CdTe (space group F-43m) doped with 9.0×10²⁰ cm⁻³ Sb occupying 6.25% of the Te sublattice, periodic dopant array, charge state q = 0, cell fixed to the undoped r2SCAN+rVV10 lattice, no SOC / LAK on r2SCAN geometries (remark: not checked against measurements; the mass is rough, as the band is strongly mixed) / Fermi-surface band velocity as a fraction of the undoped band's, corrected for folding by the dopant superlattice: 1.03
BP (F-43m) with Te on 1.56% of the P sites (6.7×10²⁰ cm⁻³), periodic array of neutral dopants, at the undoped r2SCAN lattice, no spin-orbit coupling / HSE06 on r2SCAN geometries (remark: not checked against measurements) / Fermi-surface band velocity as a fraction of the undoped band's, corrected for folding by the dopant superlattice: 1 / Fermi-surface spectral weight of the unfolded band: 98 % / Te character of the band at the Fermi surface: 3.5 % / pre-doping band weight on the replaced atom at E<sub>F</sub>: 1.0 %
P-4m2 phase of Si<sub>3</sub>Ge with manganese substituted for 6.25% of its germanium atoms (7.5×10²⁰ dopants per cm³), ordered alloy, periodic dopants in charge state q = 0, undoped lattice parameters from r2SCAN, w/o SOC / LAK on r2SCAN geometries (remark: not checked against measurements) / doped-to-undoped conduction band velocity ratio at the filling level for one electron per dopant, corrected for supercell band folding: 0.91 / unfolded conduction band (CB) weight at the Fermi level for an electron density equal to the dopant density: 81 % / Mn contribution to the conduction band at the energy reached by filling it with one electron per dopant: 19 % / replaced-atom character of the undoped conduction band at the energy corresponding to a filling of one electron per dopant: 1.6 %
InGaZnO<sub>4</sub> (space group R3m) with 1.56% I substitution on the O sublattice (7.7×10²⁰ cm⁻³), Ga and Zn in separate layers, periodic neutral dopants, site beside 1 Ga and 3 Zn, undoped r2SCAN lattice, no SOC / TASK on r2SCAN geometries (remark: not checked against measurements) / Fermi-surface band velocity as a fraction of the undoped band's, corrected for folding by the dopant superlattice: 1.04 / Fermi-surface spectral weight of the unfolded band: 96 % / I character of the band at the Fermi surface: 1.1 % / pre-doping band weight on the replaced atom at E<sub>F</sub>: 0.7 %
rutile GeO<sub>2</sub> (P42/mnm) containing 7.5×10²⁰ cm⁻³ substitutional Sb on Ge sites (2.08% site fraction), periodic charge-neutral doping, pristine r2SCAN lattice constants, SOC not included / TASK on r2SCAN geometries (remark: not checked against measurements) / Fermi-surface band velocity as a fraction of the undoped band's, corrected for folding by the dopant superlattice: 0.98 / Fermi-surface spectral weight of the unfolded band: 91 % / Sb character of the band at the Fermi surface: 7.2 % / pre-doping band weight on the replaced atom at E<sub>F</sub>: 1.2 %
InAlP<sub>2</sub>:Zn (P-4m2, 12.5% of In sites, [Zn] = 1.4×10²¹ cm⁻³), ordered alloy, periodic dopants in charge state q = 0, undoped lattice parameters from r2SCAN, w/o SOC / LAK on r2SCAN geometries (remark: not checked against measurements) / Fermi-surface band velocity as a fraction of the undoped band's, corrected for folding by the dopant superlattice: 1 / Fermi-surface spectral weight of the unfolded band: 87 % / Zn character of the band at the Fermi surface: 5.7 % / pre-doping band weight on the replaced atom at E<sub>F</sub>: 2.2 %
O-substituted 2H-MoTe<sub>2</sub> (P63/mmc, 1% of Te replaced, N_O = 2.6×10²⁰ cm⁻³), bulk layered structure, periodically repeated neutral impurities, r2SCAN+rVV10 lattice of the pure host, spin-orbit coupling not included / LAK on r2SCAN+rVV10 geometries (remark: not checked against measurements) / doped-to-undoped conduction band velocity ratio at the filling level for one electron per dopant, corrected for supercell band folding: 0.94 / unfolded conduction band (CB) weight at the Fermi level for an electron density equal to the dopant density: 96 % / O contribution to the conduction band at the energy reached by filling it with one electron per dopant: 0.7 % / replaced-atom character of the undoped conduction band at the energy corresponding to a filling of one electron per dopant: 0.2 %
ZnTe (space group F-43m) doped with 2.8×10²⁰ cm⁻³ Na occupying 1.56% of the Zn sublattice, periodic dopant array, charge state q = 0, cell fixed to the undoped r2SCAN+rVV10 lattice, no SOC / TASK on r2SCAN geometries (remark: not checked against measurements) / Fermi-surface band velocity as a fraction of the undoped band's, corrected for folding by the dopant superlattice: 0.89 / Fermi-surface spectral weight of the unfolded band: 87 % / Na character of the band at the Fermi surface: 0.1 % / pre-doping band weight on the replaced atom at E<sub>F</sub>: 0.3 %
BAs (space group F-43m) doped with 5.7×10²⁰ cm⁻³ C occupying 1.56% of the As sublattice, periodic charge-neutral doping, pristine r2SCAN lattice constants, SOC not included / HSE06 on r2SCAN geometries (remark: not checked against measurements) / Fermi-surface band velocity as a fraction of the undoped band's, corrected for folding by the dopant superlattice: 1 / Fermi-surface spectral weight of the unfolded band: 98 % / C character of the band at the Fermi surface: 1.0 % / pre-doping band weight on the replaced atom at E<sub>F</sub>: 0.9 %
Ge-substituted 2H-MoTe<sub>2</sub> (P63/mmc, 2.08% of Te replaced, N_Ge = 5.4×10²⁰ cm⁻³), bulk layered structure, periodically repeated neutral impurities, r2SCAN+rVV10 lattice of the pure host, spin-orbit coupling not included / r2SCAN on r2SCAN+rVV10 geometries (remark: not checked against measurements) / valence-band velocity renormalisation factor relative to the pristine band, unfolded, at one hole per dopant: 0.73 / unfolded valence-band spectral weight retained at the filling level for one hole per dopant atom: 75 % / Ge-projected weight of the valence band at the energy reached by one hole per dopant: 0.7 % / undoped valence-band weight on the to-be-substituted atom at E<sub>F</sub> for a hole density equal to the dopant density: 0.6 %
2H-MoS<sub>2</sub> (P63/mmc) doped on the S site to Te/(Te + S) = 6.25% (2.3×10²¹ cm⁻³), bulk layered structure, periodically repeated neutral impurities, r2SCAN+rVV10 lattice of the pure host, spin-orbit coupling not included / HSE06 on r2SCAN+rVV10 geometries (remark: not checked against measurements) / doped-to-undoped conduction band velocity ratio at the filling level for one electron per dopant, corrected for supercell band folding: 1.11 / unfolded conduction band (CB) weight at the Fermi level for an electron density equal to the dopant density: 89 % / Te contribution to the conduction band at the energy reached by filling it with one electron per dopant: 4.0 % / replaced-atom character of the undoped conduction band at the energy corresponding to a filling of one electron per dopant: 1.8 %
Se-substituted 2H-MoTe<sub>2</sub> (P63/mmc, 1% of Te replaced, N_Se = 2.6×10²⁰ cm⁻³), bulk layered structure, periodically repeated neutral impurities, r2SCAN+rVV10 lattice of the pure host, spin-orbit coupling not included / LAK on r2SCAN+rVV10 geometries (remark: not checked against measurements) / doped-to-undoped conduction band velocity ratio at the filling level for one electron per dopant, corrected for supercell band folding: 1 / unfolded conduction band (CB) weight at the Fermi level for an electron density equal to the dopant density: 100 % / Se contribution to the conduction band at the energy reached by filling it with one electron per dopant: 0.1 % / replaced-atom character of the undoped conduction band at the energy corresponding to a filling of one electron per dopant: 0.2 %
As-substituted ZnTe (F-43m, Te-site dopant fraction 6.25%, dopant concentration 1.1×10²¹ cm⁻³), periodic dopant array, charge state q = 0, cell fixed to the undoped r2SCAN+rVV10 lattice, no SOC / r2SCAN (remark: not checked against measurements) / Fermi-surface band velocity as a fraction of the undoped band's, corrected for folding by the dopant superlattice: 1 / Fermi-surface spectral weight of the unfolded band: 87 % / As character of the band at the Fermi surface: 8.8 % / pre-doping band weight on the replaced atom at E<sub>F</sub>: 5.2 %
cubic BN (F-43m) with a 1.56% Si fraction on the N sublattice (1.3×10²¹ cm⁻³), regular array of uncharged dopant atoms, r2SCAN-optimized cell of the undoped host, site point group 3m, spin-orbit effects omitted / r2SCAN (remark: not checked against measurements; another form is close in energy, and other methods may prefer it) / valence-band velocity renormalisation factor relative to the pristine band, unfolded, at one hole per dopant: 0.83 / unfolded valence-band spectral weight retained at the filling level for one hole per dopant atom: 82 % / Si-projected weight of the valence band at the energy reached by one hole per dopant: 0.9 % / undoped valence-band weight on the to-be-substituted atom at E<sub>F</sub> for a hole density equal to the dopant density: 1.3 %
AlAs (F-43m) with Be on 3.12% of the Al sites (6.8×10²⁰ cm⁻³), periodic array of neutral dopants, at the undoped r2SCAN lattice, no spin-orbit coupling / r2SCAN (remark: not checked against measurements) / Fermi-surface band velocity as a fraction of the undoped band's, corrected for folding by the dopant superlattice: 1 / Fermi-surface spectral weight of the unfolded band: 97 % / Be character of the band at the Fermi surface: 1.1 % / pre-doping band weight on the replaced atom at E<sub>F</sub>: 0.5 %